First-principles data

| crystal | symmetry | case | theory | remark | E<sub>f</sub> [eV] |
|---|---|---|---|---|---|
| K<sub>2</sub>B<sub>2</sub>S<sub>7</sub> | P-1, No. 2 | neutral S vacancy (V<sub>S</sub>) (site 3 of 4), 44-atom cell, from the pure elements | MS1 | doubtful: it includes the strain energy of another functional's geometry | 0.61 |